DFT results

r²SCAN+SOC gives MoAl (Fd-3m, #227) a density of states within about 0.2 eV of the Fermi level of 0.242 states/eV per atom.

DFT (r2SCAN) gives Ra3SrTe4 (Cmmm, #65) a calculated smallest direct gap of 2.204 eV.

DFT (r2SCAN) predicts that PbGe4SeTe4 (I4/mmm) has a density of 6.595 g/cm³, a mean distance to the nearest neighbour of 2.936 Å, a lattice constant a of 4.255 Å, a lattice constant c of 30.24 Å and a mean distance from the Ge site to its 6 nearest neighbours of 3.002 Å.

DFT (r2SCAN) predicts that β-BaHfP2O8 (+1.5% biaxial strain in the (0001) plane) has an energy relative to the unstrained cell of 4.873 meV/atom and a mean in-plane stress, positive in tension of 3.421 GPa.

hybrid DFT (HSE06) predicts that CdZn4SeTe4 (R3m, #160) has a calculated smallest direct gap of 1.305 eV.

DFT (LDA) gives In2BiTe (R-3m, #166) a lowest optical phonon at the zone centre (negative if imaginary) of 71.51 cm⁻¹.

PET-OMat-S (machine-learned potential) predicts that Cu2InGaO4 (Pmma, #51) has a shear modulus (Hill average) of 42.79 GPa, a Young's modulus (Hill average) of 115.6 GPa, a Poisson's ratio (Hill average) of 0.351, a longitudinal speed of sound in a polycrystal of 5.534 km/s, a transverse speed of sound in a polycrystal of 2.650 km/s and an elastic Debye temperature of 379.3 K.

SevenNet-l3i5 (machine-learned potential) predicts that MoCu2Au2 (P-3m1) has a bulk modulus of 170 GPa.

PBEsol+SOC gives Sn3MnO (Pm-3m, #221) a calculated band gap of 0.00 eV.

DFT (r2SCAN) gives Ge3Sn6C (R3m, #160) a density of states within about 0.2 eV of the Fermi level of 0.130 states/eV per atom.

hybrid DFT (HSE06) predicts that TiTaInC (P63mc) (on the lattice of TiVInC) has a calculated band gap of 0.00 eV.

DFT-PBEsol predicts that Sr2Ca4TeSe2S3 (C2, #5) has a highest zone-centre vibration of the computed cell of 249.7 cm⁻¹, an energy of mixing from Sr2Ca4TeSe5 and Sr2Ca4TeS5 in the C2 structure of 5.563 meV/atom and a hole mass (harmonic mean over directions) of 0.434 m_e.